Computed values

| Formula | Space group | Case | Theory | q_Bader(Cu) at the transition state [e] | μ(Cu) at the transition state [μ_B] | Relaxation volume at the saddle point [Å^3] | Nearest copper-silicon distance at the transition state [Å] | Nearest copper-rhodium distance at the transition state [Å] |
|---|---|---|---|---|---|---|---|---|
| RhSi | Pnma | vacancy-mediated Cu diffusion, substitutional on the Si site, paired with a Si vacancy, b < a < c setting | r2SCAN | 0.02 | 0 | -1.5 | 2.24 | 2.46 |